First-principles data

[r2SCAN+U] trigonal Li6Mg7Ni12Ta2O27 (P-3m1, trigonal): maximum magnetic moment on an individual atom = 1.67 μ_B, magnetic polarization J = 0.00 T, energy by which FM order is favored over the best competing order = -48 meV per magnetic atom
[r2SCAN+rVV10, harmonic] triclinic Li2W4O8I3Br7 (P-1, triclinic): lowest zone-centre optical mode frequency calculated with r2SCAN (negative if imaginary) = 10 cm^-1, maximum Γ-point phonon frequency ω_max (r²SCAN, no non-analytic term correction) = 1001 cm^-1, lowest cell-doubling phonon frequency (r2SCAN, negative if imaginary) = 4 cm^-1, largest imaginary phonon frequency (r2SCAN, given as negative, 0 if none) = 0 cm^-1, upper limit of the r2SCAN phonon spectrum = 1001 cm^-1, average phonon frequency ⟨ω⟩ calculated with r2SCAN = 246 cm^-1
[DFT (r2SCAN)] orthorhombic CsHgSbTe3 (Pbca, orthorhombic): cell volume per atom = 39.5 A^3/atom
[r2SCAN+rVV10] BiV3O9 (C2/c), (100) surface (remark: may be polar): γ_surf = 0.78 J m⁻²
[r2SCAN+rVV10] orthorhombic Rb3As9P2 (Pbcn, orthorhombic): mass density = 3.72 g/cm3, E_coh per atom = 2.99 eV/atom
[DFT (r2SCAN)] trigonal SnGe2O6(11-22) slab (P-31m, trigonal): γ_surf = 1.54 J m⁻²
[r2SCAN, for the best-conducting or the mean polarisation] 1T-TaS2: photon energy at which the interband ε2 reaches 1 for the best-conducting or the mean polarization = 0.57 eV
[DFT (r2SCAN)] rock-salt HfC (Fm-3m, cubic): mass density = 12.66 g/cm3, signed distance to the hull of all other phases (positive above) = -79 meV/atom, E_coh per atom = 8.07 eV/atom, Fermi-level density of states = 0.12 per eV per atom; vs lab value: density = 12.76 g/cm³ (fcc), cohesive energy = 8.225 eV per atom (NaCl type)
[DFT (r2SCAN)] rhombohedral MnCo2Al4 (R-3m, rhombohedral): cell volume per atom = 13.2 A^3/atom
[HSE06, on the structure from r2SCAN+U, of the electrons alone, at long wavelengths] trirutile NiTa2O6: RI = 2.194, optical anisotropy Δn = 0.100
[hybrid DFT (HSE06)] monoclinic Cu2Al2TeSe3 (C2, monoclinic): magnetization M = 0.00 Bohr magnetons per atom
[DFT (r2SCAN)] Zr2CN (I41/amd): magnetization M = 0.00 Bohr magnetons per atom
[DFT (r2SCAN)] Si5C6 (R-3c), (11-23) surface (remark: may be polar): γ_surf = 2.73 J m⁻²
[DFT (r2SCAN)] hexagonal Sc3Os3Ge2B (P-6, hexagonal): modulus of rigidity = 116 GPa, E = 291 GPa
[r2SCAN+U] monoclinic AlVO4 (C2/m, monoclinic): electronic part of the relative permittivity (εel) = 4.71, lowest optical phonon frequency ω_opt(Γ) = 137 cm^-1, top of the phonon spectrum at Γ with the LO–TO correction applied = 1077 cm^-1, ω_min of the polar optical modes = 208 cm^-1, static birefringence = 2.36
[DFT (r2SCAN)] orthorhombic PaTcGe (Pnma, orthorhombic): cell volume per atom = 18.8 A^3/atom
[hybrid DFT (HSE06)] tetragonal YAgTe2 (P-42_1m, tetragonal): computed band gap = 1.44 eV
[r2SCAN+rVV10] tetragonal NaBeP (P4/nmm, tetragonal): mass density = 2.24 g/cm3, signed distance to the hull of all other phases (positive above) = 20 meV/atom, E_coh per atom = 3.42 eV/atom
[r2SCAN+rVV10] NiPtS2Br2 (P-3m1) (remark: without scattering by spins): κ_lat along the a axis at 300 K from the phonon Boltzmann equation in r2SCAN = 44.03 W/(m K), κ_lat,b (300 K, BTE, r2SCAN) = 44.03 W/(m K), c-axis κ_lat at 300 K from first-principles Boltzmann transport (r²SCAN) = 0.49 W/(m K), r2SCAN-BTE orientationally averaged lattice thermal conductivity at 300 K in the isotopically pure limit = 30.31 W/(m K), vdW-corrected r2SCAN phonon thermal conductivity κph in the direction of best heat conduction at 300 K = 44.0 W/(m K)
[DFT (r2SCAN)] tetragonal BaCu2Zn9(312) slab (I4_1/amd, tetragonal): γ_surf = 1.12 J m⁻²
[PBEsol, with HSE06's band energies] hexagonal ZrI2 (P6_3/mmc, hexagonal), carriers: holes: relative contribution of acoustic modes to the resistivity of holes, to the nearest 5% = 20 %, hole DOS effective mass from the HSE06 band structure = 0.74 m0
[r2SCAN+rVV10] monoclinic NdSe2 (P2_1/c, monoclinic): lowest optical phonon frequency ω_opt(Γ) = 50 cm^-1, top of the phonon spectrum at Γ with the LO–TO correction applied = 209 cm^-1
[DFT (r2SCAN)] Li3Mn3Ge2 (P-4m2): mass density = 4.79 g/cm3, signed distance to the hull of all other phases (positive above) = 69 meV/atom, E_coh per atom = 3.02 eV/atom, Fermi-level density of states = 0.19 per eV per atom
[AMSET without the carriers' screening of phonons (r2SCAN's bands fitted to HSE06's, with spin-orbit coupling)] cubic In7GaP8 (F-43m, cubic): p-type carrier mobility at 300 K computed with AMSET = 145 cm²/(V s), maximum p-type power factor at 300 K from AMSET = 21.0 μW/(cm K²), AMSET thermopower at 300 K for 10¹⁹ cm⁻³ hole doping = 301 μV/K, peak p-type ZT at 300 K with an assumed lattice thermal conductivity = 0.36, AMSET-calculated p-type mobility at 300 K along the axis with the second-highest mobility = 145 cm²/(V s), intrinsic hole–polar-phonon scattering rate at 300 K = 18.7 per ps
[DFT (r2SCAN)] MgIn2O4 (P4122): E_form = -2.15 eV/atom
[hybrid DFT (HSE06)] cubic NaCu7Ti2Se8 (F-43m, cubic): mass density = 5.12 g/cm3, signed distance to the hull of all other phases (positive above) = 16 meV/atom
[DFT (r2SCAN)] triclinic RbMo2O4 (P1, triclinic), temperature: 300: c-axis κ_lat at 300 K from first-principles Boltzmann transport (r²SCAN) = 2.44 W/(m K)
[DFT (r2SCAN)] orthorhombic Ba3Zn7O10 (Pnnm, orthorhombic): modulus of rigidity = 28 GPa, E = 74 GPa
[r2SCAN+U] rhombohedral NiRu(BO3)2 (R-3, rhombohedral): modulus of rigidity = 88 GPa, E = 228 GPa
[r2SCAN+DMFT at 600 K with a fixed double counting, paramagnetic, with an assumed rate for phonons] monoclinic NaDy3Mn4B16 (Pm, monoclinic), double counting: fixed, bands: r2scan, kelvin: 600: dc resistivity ρ at T = 600 K (DMFT) = 330 μΩ-cm
[HSE06, on the structure from r2SCAN, of the electrons alone, at long wavelengths] fergusonite YNbO4 (C2/c, monoclinic): refractive index n (HSE06) = 2.059, HSE06 birefringence = 0.101
[r2SCAN+rVV10] tetragonal Sr3NbO5 (P4/mmm, tetragonal): cell volume per atom = 15.4 A^3/atom